Computed values

orthorhombic Cs₂RuO₄ in Pnma, bands: r2scan, kelvin: 600 / r²SCAN+DMFT on the frontier bands at 600 K, paramagnetic / paramagnet's gap by DMFT on the frontier bands 4.73 eV / paramagnet's lasting local moment along one axis by DMFT on the frontier bands 2 μB
monoclinic Ca₂ScRuO₆ in P2₁/c, bands: r2scan, kelvin: 600 / r²SCAN+DMFT on the frontier bands at 600 K, paramagnetic / paramagnet's gap by DMFT on the frontier bands 2.6 eV / paramagnet's lasting local moment along one axis by DMFT on the frontier bands 3 μB